Calculated properties

According to optB88-vdW//r2SCAN+rVV10, the reaction MoO2(acac)2 → MoO(acac)2* + O* (MoO2(acac)2 = bis(acetylacetonato)dioxomolybdenum) at a full inhibitor layer of butanethiol (bound by BuSH → C4H9S* + ½ H2; 5.9 per nm²) on clean (110) surface of molybdenum (1.54 nm² cell) (remark: not checked against measurements; from a constrained structure, not a true saddle) has an ETS − E(separated reactants) of 4.76 eV, an activation barrier from the adsorbed state of 5.71 eV and a change in transition-state energy on inhibition, inhibited minus uninhibited, most favourable site on each surface of 10.42 eV.
At the r2SCAN+rVV10 level, the reaction [C5H6O2]H* + RuCp2 → [C5H6O2]Ru(C5H5)* + CpH (RuCp2 = bis(cyclopentadienyl)ruthenium) at a full inhibitor layer of acetylacetone (enol) (bound by Hacac → C5H7O2* + ½ H2; 2.5 per nm²) on clean (0001) surface of ruthenium (1.57 nm² cell) (remark: not checked against measurements) shows an ETS − E(separated reactants) of 1.86 eV, an activation barrier from the adsorbed state of 2.68 eV, a reaction energy from the separated reactants to the adsorbed products of 0.92 eV and an overall energy change of reaction from isolated reactants to isolated products of 2.24 eV.